crystal  symmetry  method  result
MgTl2O2  No. 166  r²SCAN+rVV10  mean atomic volume 17 Å³ per atom
Al2CO  I-42d  SevenNet-0 (machine-learned potential)  Voigt–Reuss–Hill shear modulus 50.61 GPa; Hill-averaged Young's modulus 135.1 GPa; elastic tensor component C11 157.6 GPa; elastic tensor component C12 124.5 GPa; elastic tensor component C13 113.2 GPa; elastic tensor component C33 216.9 GPa